First-principles data

We ran DFT-HSE06 on rhombohedral Au$_{4}$In$_{3}$Sn$_{3}$Sb$_{2}$ in R3m, no. 160 (biaxially strained by +0.5% in the (0001) plane) and found that its density of states within about 0.4 eV of the Fermi level is 0.376 states/eV per atom.
When orthorhombic Pt$_{2}$Ni$_{3}$TiAl$_{6}$ in Amm2, no. 38 is calculated with rMS-RPBEl (remark: doubtful: the average over energy may be far from the value at the Fermi level itself, and can even change the other way), the density of states within about 0.4 eV of the Fermi level is 0.456 states/eV per atom.
When tetragonal Rh$_{4}$NiPtAl$_{6}$ in P4/mmm, no. 123 is calculated with WC, the density of states within about 0.4 eV of the Fermi level is 0.362 states/eV per atom.
When orthorhombic SrAg$_{3}$ in Pnma, no. 62 is calculated with SOGGA, the density of states within about 0.4 eV of the Fermi level is 0.396 states/eV per atom and the energy relative to the R-3m structure is -37.50 meV/atom.
We ran DFT-HSE06 on trigonal W$_{3}$Cr$_{3}$C$_{2}$N$_{4}$ in P3m1, no. 156 and found that its density of states within about 0.4 eV of the Fermi level is 0.335 states/eV per atom, its spin polarisation near the Fermi level is 26.22 % and its largest spin moment on one atom is 2.682 μB.
We ran DFT-PBEsol on cubic CrPd$_{12}$ in Im-3, no. 204 (remark: not the ground state) and found that its density of states within about 0.4 eV of the Fermi level is 1.444 states/eV per atom, its spin polarisation near the Fermi level is 21.04 %, its shear modulus (Hill average) is 54.18 GPa, its Young's modulus (Hill average) is 148.0 GPa, its elastic constant C11 is 277.8 GPa and its elastic constant C12 is 137.9 GPa.
We ran DFT-PBEsol on Fe5PtPdNi in Immm and found that its density of states within about 0.4 eV of the Fermi level is 1.018 states/eV per atom, its spin polarisation near the Fermi level is -35.79 %, its largest spin moment on one atom is 2.682 μB and its energy relative to the Amm2 order is 0.125 meV/atom.
We ran DFT-r2SCAN on monoclinic AgNCO in Pm, no. 6 (Pm-ordered, unlike-pair fraction 0%) and found that its density of states within about 0.4 eV of the Fermi level is 0.107 states/eV per atom.
We ran rev-vdW-DF2 on tetragonal NbRu$_{5}$CoAl$_{5}$ in I-4m2, no. 119 (pressure: 12 GPa) and found that its density of states within about 0.4 eV of the Fermi level is 0.538 states/eV per atom.
We ran HSE06+D3(BJ) on orthorhombic ReMo$_{3}$S$_{8}$ in Imm2, no. 44 and found that its density of states within about 0.4 eV of the Fermi level is 0.194 states/eV per atom.
When trigonal HfNbS$_{4}$ in P-3m1, no. 164 is calculated with DFT-r2SCAN, the density of states within about 0.4 eV of the Fermi level is 0.348 states/eV per atom.
When orthorhombic Sc$_{3}$Hf$_{2}$TaPt$_{6}$ in Cmmm, no. 65 is calculated with DFT-r2SCAN, the density of states within about 0.4 eV of the Fermi level is 0.755 states/eV per atom.
We ran optB88-vdW on triclinic C$_{14}$H$_{4}$Te$_{12}$ in P-1, no. 2 (lattice parameters set to C$_{14}$H$_{4}$Se$_{12}$ values) and found that its density of states within about 0.4 eV of the Fermi level is 0.140 states/eV per atom.
When hexagonal Sc$_{5}$Ge$_{3}$ in P6$_{3}$/mcm, no. 193 is calculated with DFT-PBEsol (remark: doubtful: the average over energy may be far from the value at the Fermi level itself, and can even change the other way), the density of states within about 0.4 eV of the Fermi level is 0.669 states/eV per atom.
We ran r²SCAN+rVV10 on Ag2Sb2MnTe6 in C2/m and found that its density of states within about 0.4 eV of the Fermi level is 0.396 states/eV per atom, its spin polarisation near the Fermi level is 36.51 % and its largest spin moment on one atom is 4.233 μB.
When LiMgPdSn in P4/nmm is calculated with DFT-PBEsol, the density of states within about 0.4 eV of the Fermi level is 0.295 states/eV per atom and the energy relative to the F-43m order is 66.12 meV/atom.
When orthorhombic CsUZrTe$_{5}$ in Pmma, no. 51 is calculated with TM, the density of states within about 0.4 eV of the Fermi level is 0.578 states/eV per atom, the spin polarisation near the Fermi level is 51.37 % and the largest spin moment on one atom is 2.013 μB.
When orthorhombic TaRuAl in Amm2, no. 38 is calculated with SCAN, the density of states within about 0.4 eV of the Fermi level is 0.748 states/eV per atom.
When trigonal Ba$_{3}$SrFe$_{2}$Se$_{9}$ in P3m1, no. 156 (pressure: 6 GPa) is calculated with DFT (LDA) (remark: not the ground state), the density of states within about 0.4 eV of the Fermi level is 0.820 states/eV per atom, the spin polarisation near the Fermi level is -6.19 % and the largest spin moment on one atom is 2.341 μB.
When orthorhombic Nb$_{15}$Co in Cmmm, no. 65 is calculated with DFT (LDA), the density of states within about 0.4 eV of the Fermi level is 1.196 states/eV per atom.
We ran DFT-r2SCAN on HT-TiPtGe in Pnma (+4.5% shear strain between [001] and [100]) (remark: doubtful: the average over energy may be far from the value at the Fermi level itself, and can even change the other way) and found that its density of states within about 0.4 eV of the Fermi level is 0.407 states/eV per atom.
When hcp Fe (moments aligned ↑↑↓) is calculated with DFT-PBEsol, the density of states within about 0.4 eV of the Fermi level is 1.274 states/eV per atom and the energy relative to the parallel start is 0.000 meV per Fe atom.
When monoclinic Ta$_{4}$NbSe$_{10}$ in Cm, no. 8 is calculated with BEEF-vdW, the density of states within about 0.4 eV of the Fermi level is 0.635 states/eV per atom.
We ran vdW-DF-cx on monoclinic CuAgSi$_{4}$Sb$_{6}$ in Cm, no. 8 and found that its density of states within about 0.4 eV of the Fermi level is 0.199 states/eV per atom.
We ran DFT (LDA) on AgPAsN in P1 (remark: doubtful: the cells may differ in a second way, such as a distortion that only some of them made, so their differences needn't come from the stated change) and found that its density of states within about 0.4 eV of the Fermi level is 0.147 states/eV per atom.
We ran DFT-r2SCAN on CuAu-I-type PtMn (biaxially strained by +3% in the (100) plane) (remark: doubtful: the run may have ended in a false, metastable or unconverged electronic or spin state) and found that its density of states within about 0.4 eV of the Fermi level is 0.356 states/eV per atom.
When trigonal Ga$_{5}$AlN$_{4}$Sb$_{2}$ in P3m1, no. 156 is calculated with DFT-r2SCAN, the density of states within about 0.4 eV of the Fermi level is 0.180 states/eV per atom.
When tetragonal Mg$_{4}$Sc$_{6}$HfZr in I4/mmm, no. 139 (biaxially strained by -2% in the (001) plane) is calculated with HLE17, the density of states within about 0.4 eV of the Fermi level is 1.262 states/eV per atom.
When triclinic CoNi$_{2}$Al$_{8}$ in P-1, no. 2 is calculated with DFT-r2SCAN, the density of states within about 0.4 eV of the Fermi level is 0.346 states/eV per atom, the shear modulus (Hill average) is 58.95 GPa, the Young's modulus (Hill average) is 147.7 GPa, the Poisson's ratio (Hill average) is 0.253, the longitudinal speed of sound in a polycrystal is 6.691 km/s and the transverse speed of sound in a polycrystal is 3.847 km/s.
In experiments on unstrained CrN (phase not stated), the ordered moment is 2.36 μB (for Cr, 4.2 K, low-temperature distorted phase, neutron diffraction). When CrN in I4/mmm (-3% uniaxial strain along [100]) is calculated with DFT (LDA), the density of states within about 0.4 eV of the Fermi level is 0.816 states/eV per atom and the largest spin moment on one atom is 1.630 μB.
When MnTl12 in Im-3 is calculated with r²SCAN+rVV10, the density of states within about 0.4 eV of the Fermi level is 0.500 states/eV per atom, the spin polarisation near the Fermi level is -10.07 % and the largest spin moment on one atom is 4.336 μB.
In the lab, UGa3 (Cu3Au type, Pm-3m) shows an ordered moment of 0.72 μB (for U, 4.2 K, neutron diffraction). We ran PBEsol+SOC on tetragonal UGa$_{3}$ in P4/mmm, no. 123 (remark: not the ground state) and found that its density of states within about 0.4 eV of the Fermi level is 1.558 states/eV per atom, its largest spin moment on one atom is 1.239 μB and its largest orbital moment on one atom, in size is 1.425 μB.